Simulation summary

* K3V2O6 in I4/mmm: r²SCAN+U energy of the lowest non-ferromagnetic order relative to the ferromagnetic state -55 meV per magnetic atom
* MnInO2(BO3) in P-1: r²SCAN+U (remark: the magnetic order is undecided) highest magnetic moment on any atom 3.31 μ_B, magnetization 0.43 T, absolute DOS spin polarization at EF 100 %, energy of the lowest non-ferromagnetic order relative to the ferromagnetic state 0.0 meV per magnetic atom
* CaAgCoF6 in Pmmm: r²SCAN+U volume per atom 15.6 A^3/atom
* ScIBr in R3m: r²SCAN+rVV10 bulk modulus B 25 GPa
* IrSb2O5 in Pc: r²SCAN+rVV10 magnetic moment per atom 0.00 μB per atom
* SiB2O5 in P21: r²SCAN+rVV10 mass per unit volume 2.37 g cm⁻³, ΔE vs. competing phases 85 meV atom⁻¹, E_coh 6.63 eV atom⁻¹
* SrNi5Si2P in Cmcm: DFT (r2SCAN) magnetic moment per atom 0.00 μB per atom
* SrCr3Ga5 in P4/nmm: DFT (r2SCAN) highest magnetic moment on any atom 3.42 μ_B, energy of the lowest non-ferromagnetic order relative to the ferromagnetic state -186 meV per magnetic atom
* Mg2AlNbO6 in R3: G₀W₀@r²SCAN, before the exciton calculated Eg (G0W0, no excitonic correction) 6.14 eV
* Ti2GeO3 in Pmc2_1: r²SCAN+U calculated Eg^dir 0.50 eV
* niobium dinitride in C2/m: DFT (r2SCAN) volume per atom 15.4 A^3/atom
* Ru3H in P-3m1: DFT (r2SCAN) bulk modulus B 321 GPa